Computed values

rev-vdW-DF2 gives the NiSi(010) surface step SiClF(ad) → SiF(ad) + Cl(ad) (Ni/Si-terminated, cell edges b < a < c) (remark: the surface itself rearranges) a breaking Si-Cl bond distance at the TS of 2.29 Å, an imaginary frequency of the transition state (magnitude, rigid slab) of 49 1/cm, a q<sub>ads</sub>(TS), net Bader charge of -0.10 e and a ΔZPE‡ (forward) of -0.02 eV.

transition-state theory on ωB97M-V//r²SCAN+rVV10 predicts that the reaction O-H* + HfCp2Cl2 → O-Hf(C5H5)Cl2* + CpH (HfCp2Cl2 = dichlorobis(cyclopentadienyl)hafnium) at a full inhibitor layer of acetylacetone (enol) (bound by Hacac + OH* → C5H7O2* + H2O; 3.3 per nm²) on amorphous HfO<sub>2</sub> with 6.7 OH per 100 Å² of surface (1.19 nm² surface unit cell, gas-phase pressure of 10 Pa) (remark: not checked against measurements; from a constrained structure, not a true saddle; one patch of a glass that a learned potential made; the final products' energy is unknown; with estimated vibrations) has a log10 of the net turnover frequency in s⁻¹ at 150 °C, neglecting competing reactions of -41.8, a log10 of the net turnover frequency in s⁻¹ at 250 °C, neglecting competing reactions of -34.2 and a log10 of the net turnover frequency in s⁻¹ at 350 °C, neglecting competing reactions of -29.1.

r²SCAN+rVV10//rev-vdW-DF2 gives the reaction Ru(dmbd)(CO)2* → Ru(CO)2* + dmbd* on Ru(10-11) (dmbd: 2,3-dimethylbutadiene) (remark: this method puts whole depositions too far uphill) a surface reaction energy ΔE, each adsorbate in its own cell of -0.56 eV.

CCSD(T)//PBE0-D3(BJ) predicts that the gas-phase reaction Nb(nPr)Cl4 → NbCl4 + nPr (remark: not checked against measurements) has a reaction enthalpy for bond cleavage at 298 K of 165.4 kJ/mol.

LAK on r²SCAN geometries predicts that an O atom (bonded to 1 In, 1 Ga and 2 Zn; 3.47 Å from the defect) at interstitial H (charge -1; as a hydroxyl; nearest metals Ga at 2.5 Å, Ga at 2.6 Å, Zn at 2.6 Å, In at 2.8 Å and Ga at 2.8 Å) in amorphous multicomponent oxide with In, Ga and Zn cations in a mole ratio of 1:2:1 (remark: such values missed their lab check; a learned potential made the glass; it may ionize in a larger cell; metals trap two of the electrons, and in HSE06 such forms are almost never as stable as charge +1) has a ¹⁷O QCC (C_Q) of 2.01 MHz.

rev-vdW-DF2 predicts that Al(C2H5)3 adsorbed on Al-terminated RuAl(100) precovered with 1.9 tmm per nm² (1.07 nm² cell, tmm: trimethylenemethane) (remark: this method missed its lab check on clean surfaces) has an E<sub>ads</sub> (negative if bound) of -1.64 eV and a ΔΔE_ads vs. clean surface (positive = weaker binding) of 0.05 eV.

scalar-relativistic MP2 gives a two-atom system of uncharged Ru and Cd in free space (lowest state found, E(AB) − E(A) − E(B)) (remark: not checked against measurements) an interaction energy at a separation of 0.4 Å of 5733.7 eV, an interaction energy at a separation of 0.45 Å of 4100.6 eV, an interaction energy at a separation of 0.5 Å of 3034.1 eV, an interaction energy at a separation of 0.6 Å of 1735.3 eV, an interaction energy at a separation of 0.7 Å of 1000.8 eV and an interaction energy at a separation of 0.8 Å of 581.7 eV.

B2GP-PLYP-D3(BJ)//ωB97X-D3(BJ) predicts that the vapor-phase elimination of atomic H from NHBr to give NBr (remark: not checked against measurements) has a bond dissociation energy at 0 K of 3.34 eV.

r²SCAN+rVV10 gives Zn/Zr co-substituted GaN in the layered hexagonal phase, kept flat, with cation-site fractions of 25% and 25%, respectively (zero stress, one Ga<sub>24</sub>Zn<sub>12</sub>Zr<sub>12</sub>N<sub>48</sub> special quasirandom structure (SQS)) (remark: not checked against measurements) an energy difference from the wurtzite phase, E − E<sub>wurtzite</sub> of 191.5 meV per formula unit.

ωB97M-V//ωB97X-D3(BJ) gives the gas-phase dissociation La(vinyl)Cl2⁺ (rearranged) → La(vinyl)Cl⁺ + Cl (remark: not checked against measurements) a dissociation energy D_0 of 2.44 eV.

DFT-r2SCAN gives the rock-salt ZrN(001) / bcc W(110) junction (bottom-up sequence, lattice matching 4:6 (surface cells), largest strain 1.8%, in-plane rotation of close-packed rows 11° per successive crystal) (remark: an idealized interface) an interlayer spacing (between the lower ZrN and the upper W) of 2.55 Å, a shortest N–W bond length across the ZrN(bottom)/W(top) interface of 2.25 Å and a shortest Zr–W bond length across the ZrN(bottom)/W(top) interface of 2.65 Å.

r²SCAN+rVV10//rev-vdW-DF2 predicts that CH2CCHC adsorbed on Al-terminated θ-CuAl2(001) (remark: the same calculation in rev-vdW-DF2 missed its lab check; the surface itself rearranges) has a ΔE<sub>f</sub> [CH<sub>4</sub>(g)/H<sub>2</sub>(g) reference] of 5.37 eV.

HSE06 on r²SCAN geometries gives an In atom (neighbours O at 2.05, 2.09, 2.18, 2.21 and 2.30 Å; nearest metal In at 3.32 Å; 5.6 Å from the defect) at an O vacancy (charge +1; the missing O was bonded to 2 In and 1 Zn; nearest metals In at 2.0 Å, In at 2.1 Å, Zn at 2.1 Å, Ga at 2.9 Å and Zn at 3.4 Å) in amorphous InGaZnO4 (cooled at 3 K/ps) (remark: not checked against measurements; a learned potential made the glass; this method's Ga and In couplings were 30 to 70% too small in two measured radicals; the isotropic part lacks core polarization; this form is never the stable one in HSE06) a ¹¹⁵In Fermi contact hyperfine coupling of 132 MHz, a smallest-magnitude principal value of the ¹¹⁵In hyperfine tensor of 128 MHz, a ¹¹⁵In A-tensor principal value (middle by absolute value) of 129 MHz and a largest-magnitude eigenvalue of the In-115 hyperfine matrix of 138 MHz.

rev-vdW-DF2//r²SCAN+rVV10 predicts that the reaction RuO4 → RuO3* + O* at a full inhibitor layer of (dimethylamino)dimethyl(octyl)silane (bound by SiMe2(nOct)(NMe2) → SiC12H28N* + ½ H2; 1.3 per nm²) on clean copper (111) surface (surface cell area 1.48 nm²) (remark: not checked against measurements) has an apparent activation energy relative to the separated reactants of -2.03 eV, an activation barrier from the adsorbed state of 0.86 eV, a ΔE<sub>TS</sub> = E<sub>TS</sub>(with inhibitor) − E<sub>TS</sub>(without inhibitor), best site on each surface of -0.24 eV and an E(adsorbed products) − E(separated reactants) of -2.08 eV.

r²SCAN+rVV10//rev-vdW-DF2 gives the dissociation step *CH<sub>2</sub>C(O)CC(C)O → *CH<sub>2</sub>C(C)O + *CCO on the (110) facet of Mo (remark: not checked against measurements) a surface reaction energy ΔE, each adsorbate in its own cell of -0.35 eV.

transition-state theory on ωB97M(2)//PBE0-D3(BJ) predicts that the gas-phase reaction BH2(NEt2) → BH + HNEt2 (remark: not checked against measurements; the saddle lies below the separated products; the program warned about an electronic state) has a log10 k∞ (s⁻¹) at 200 °C of -38.3, a log10 k∞ (s⁻¹) at 300 °C of -28.5 and a log10 k∞ (s⁻¹) at 400 °C of -21.6.

DFT-PBEsol gives Y-doped rutile TiO<sub>2</sub> with 2 Y replacing Ti and 1 O vacancy per 24 formula units (lowest-energy configuration found, relaxed to zero stress, space group P1, ideal rutile axes with a ≤ b, single domain at 0 K and constant strain) (remark: the same calculation in r2SCAN+rVV10 missed its lab check; the rutile cell can't hold a distortion that may lower it; a very soft mode makes the permittivity uncertain along one axis; the cell is polar, so this may be a frozen ferroelectric's response; undoped rutile TiO2 comes out much too soft) a lowest principal static dielectric constant of 46.9, an intermediate principal static dielectric constant of 93.8 and a maximum static dielectric eigenvalue ε<sub>max</sub> of 393.

rev-vdW-DF2 predicts that an ordered monolayer of the thiol C6H6S (R-SH → RS* + H*, R = phenyl, H* on a surface anion) on clean α-Al<sub>2</sub>O<sub>3</sub>(0001) surface (3.41 molecules/nm², 2 per cell) (remark: not checked against measurements) has an energy of reaction per attached molecule starting from the unfunctionalised substrate and the gas (negative if downhill) of -1.92 eV and a SAM formation energy per area vs the unfunctionalized surface and gas-phase precursor (favorable when negative) of -6.6 eV/nm².

rev-vdW-DF2 with HSE06 band edges gives F on O's site in ZrSiO4 in I41/amd (with the pure elements as reservoirs) (remark: not checked against measurements) a defect formation energy at mid-gap of 0.18 eV and a preferred defect charge q with the electron chemical potential at mid-gap of 1 e.

ωB97M(2)//PBE0-D3(BJ) predicts that the gas-phase reaction SiMe3Et → SiHMe3 + C2H4 (remark: not checked against measurements) has a reaction enthalpy ΔH<sub>r</sub> at T = 298 K of 128.9 kJ/mol.

rev-vdW-DF2//r²SCAN+rVV10 gives ClF<sub>3</sub> on hydroxylated h-La<sub>2</sub>O<sub>3</sub>(0001) (10.0 OH/nm²) (adsorbed without dissociation, 0.83/nm²) (remark: not checked against measurements; one of several forms of this termination; the surface is metastable, as it has a lower form; at best metastable, as a reacted form is lower in r2SCAN+rVV10) an adsorption energy E<sub>ads</sub> (negative = exothermic) of -1.99 eV.

CCSD(T)//ωB97X-D3(BJ) predicts that the electron-attachment-induced cleavage of vapor-phase HfFCl into neutral HfCl and the atomic fluorine anion (remark: not checked against measurements; spin-contaminated) has a thermochemical threshold at 0 K of 3.45 eV.

DFT-r2SCAN gives rock-salt AlN co-doped with 4.17 at.% Mg and 4.17 at.% Ti (cation basis) (zero stress, one Al<sub>44</sub>Mg<sub>2</sub>Ti<sub>2</sub>N<sub>48</sub> special quasirandom structure (SQS)) (remark: the same calculation in r2SCAN+rVV10 missed its lab check) an energy difference from the wurtzite phase, E − E<sub>wurtzite</sub> of 297.0 meV per formula unit.

r²SCAN + harmonic transition-state theory gives diffusion of interstitial O in nickel monoaluminide in Pm-3m (O<sub>2</sub> atmosphere at 1 bar, treated as a dilute solid solution with no compound precipitation) (remark: not checked against measurements; rough, as the barrier is comparable to kT; beyond the dilute limit, so only a formal value) a common logarithm of the permeability coefficient in atoms per metre per second at 100 °C of 24.1, a common logarithm of the permeability coefficient in atoms per metre per second at 400 °C of 21.2 and a common logarithm of the permeability coefficient in atoms per metre per second at 800 °C of 19.9.